First-principles data

fluorite-type magnesium fluoride was studied in DFT-r2SCAN, where its formation energy equals -3.67 eV per atom. Experiment gives MgF2 (sellaite, P42/mnm) a formation enthalpy of -1124.2 kJ/mol (298.15 K).
YGaAlN3 (space group Cm, no. 8) was studied in DFT-PBEsol, where its formation energy equals -1.23 eV per atom.
Within LAK, K2PbGeO4 (space group C2, no. 5) is found to have a formation energy of -1.80 eV per atom.
Within DFT-r2SCAN, PdCuSnBi (space group P3m1) is found to have a formation energy of -0.16 eV per atom.
Ta2NbCrV2C4 (space group Pm, no. 6) was studied in DFT (LDA) (remark: doubtful: it includes the strain energy of another functional's geometry), where its formation energy equals -0.45 eV per atom.
Sn2ZrHfO6 (space group P4/mmm, no. 123) was studied in DFT-PBE, where its formation energy equals -2.39 eV per atom.
Pt3NiGe2Si2 (space group Pm) was studied in DFT-PBEsol (remark: doubtful: it includes the strain energy of another functional's geometry), where its formation energy equals -0.56 eV per atom.
Co3Cu4 (space group R-3m, no. 166) was studied in DFT (LDA) (remark: doubtful: it includes the strain energy of another functional's geometry), where its formation energy equals 0.14 eV per atom.
Zr3TiPt4Si4 (space group Pm, no. 6) was studied in PET-MAD-S 1.6 (machine-learned potential), where its formation energy equals -1.19 eV per atom.
Within DFT-PBEsol, Li2Be2AsSb (space group P-6m2, no. 187) is found to have a formation energy of -0.26 eV per atom.
Within revTPSS, NbRe2 (space group I4/mmm, no. 139) is found to have a formation energy of 0.02 eV per atom.
HgZnSnS4 (space group I-4, no. 82) was studied in PBE+D3 (remark: doubtful: it includes the strain energy of another functional's geometry), where its formation energy equals -0.49 eV per atom.